Crystal & System & Functional & Remark & Result \\
\hline
(11$\bar{2}$0) slab in vacuum with 10 cation layers cleaved from bulk wurtzite AlN (space group P6_3mc) & HF coverage of 1 per 27 Å² on each side & r²SCAN+rVV10 & not checked against measurements & ratio of mid-film to bulk polar displacement along the bulk polar direction 100 %; magnitude of the lateral cation–anion polar displacement at the film's mid-thickness 0.588 Å; magnitude of the out-of-plane cation–anion polar displacement at the film center 0.000 Å \\
freestanding Hf$_{0.5}$Zr$_{0.5}$O$_{2}$ membrane with (010) faces and 2 cation layers, derived from the polar oIII polymorph (Pca2_1) & polarization along c, alternating Hf and Zr planes, 2 O per 27 Å² cell on each surface replaced by 2 F each & r²SCAN+rVV10 & not checked against measurements; it may have no barrier to the lower form; only metastable & ratio of mid-film to bulk polar displacement along the bulk polar direction 99 %; magnitude of the lateral cation–anion polar displacement at the film's mid-thickness 0.285 Å; magnitude of the out-of-plane cation–anion polar displacement at the film center 0.000 Å \\
freestanding ZrO$_{2}$ membrane with (111) faces and 8 cation layers, derived from the polar oIII polymorph (Pca2_1) & polar direction c, 46 Å² surface cell with 1 H⁺ attached to the negative face and 1 OH⁻ to the positive face & r²SCAN+rVV10 & not checked against measurements & ratio of mid-film to bulk polar displacement along the bulk polar direction 103 %; magnitude of the lateral cation–anion polar displacement at the film's mid-thickness 0.237 Å; polar displacement Δz (cation minus anion) in the central layers of the slab, toward the positive surface 0.181 Å \\
freestanding HfO$_{2}$ membrane with (100) faces and 3 cation layers, derived from the polar oIII polymorph (Pca2_1) & without surface passivation, polar axis along [001] & r²SCAN+rVV10 & not checked against measurements; it may have no barrier to the lower form; only metastable & ratio of mid-film to bulk polar displacement along the bulk polar direction 85 %; magnitude of the lateral cation–anion polar displacement at the film's mid-thickness 0.245 Å; magnitude of the out-of-plane cation–anion polar displacement at the film center 0.000 Å \\
(11$\bar{2}$0) slab in vacuum with 10 cation layers cleaved from bulk wurtzite GaN (space group P6_3mc) & H$_{2}$O coverage of 4 per 29 Å² on each side & r²SCAN+rVV10 & not checked against measurements & ratio of mid-film to bulk polar displacement along the bulk polar direction 100 %; magnitude of the lateral cation–anion polar displacement at the film's mid-thickness 0.641 Å; magnitude of the out-of-plane cation–anion polar displacement at the film center 0.000 Å \\
(11$\bar{2}$0) slab in vacuum with 10 cation layers cleaved from bulk wurtzite ZnO (space group P6_3mc) & HF coverage of 3 per 29 Å² on each side & r²SCAN+rVV10 & not checked against measurements & ratio of mid-film to bulk polar displacement along the bulk polar direction 101 %; magnitude of the lateral cation–anion polar displacement at the film's mid-thickness 0.628 Å; magnitude of the out-of-plane cation–anion polar displacement at the film center 0.000 Å \\